## SnSi2CGe2(100) slab (space group No. 44), 3.8 Å thin film
GGA-PBE results
calculated Eg (direct): 1.113 eV

## Ag2Tl2AsCl(100) slab (space group No. 31), 9.2 Å thin film
GGA-PBEsol results
calculated Eg (direct): 0.635 eV

## tetragonal CaWO4(001) slab, 5.8 Å thin film
HSE06@PBE results
calculated Eg (direct): 6.093 eV

## Pt4SeS7 (space group No. 156), 2D form, 2-layer-thick film
revTPSS results
calculated Eg (direct): 1.358 eV